First-principles data

With rev-vdW-DF2, we obtain for atomic H adsorbed on TiN(111), with a full layer of NH in the places of the next N (coverage 1.08 per nm²) (remark: not checked against measurements; an idealized termination) an E_ads (negative for stable adsorption) of -2.25 eV and an E_ads (vs. ½ H2) of 0.18 eV.